- a-InGaZnO4 obtained at a quenching rate of 270 K ps⁻¹, O atom (neighbours Zn at 1.90 Å (which has 4 O), Zn at 1.95 Å (4 O), In at 2.09 Å (5 O), Zn at 2.09 Å (5 O); 3.29 Å from the defect) at an O vacancy (charge 0; the missing O was bonded to 1 In, 1 Ga and 1 Zn; nearest metals Ga at 1.6 Å, In at 2.4 Å, Zn at 2.5 Å, Zn at 2.8 Å and In at 3.0 Å), 1 eV broadening, energies calibrated against the measured ZnO peak: LAK with a full core hole on r2SCAN geometries (remark: not checked against measurements; a learned potential made the glass; it may ionize in a larger cell) O K-edge absorption intensity at the top of peak 1 of 4 (as a cross section) 0.75 Mb, absolute height of the 2nd of 4 peaks in the oxygen K-edge absorption spectrum 0.70 Mb, peak absorption cross section σ_peak at the oxygen K edge (3rd peak out of 4) 0.92 Mb, maximum cross-section of the 4th of 4 peaks in the O K-edge absorption spectrum 0.48 Mb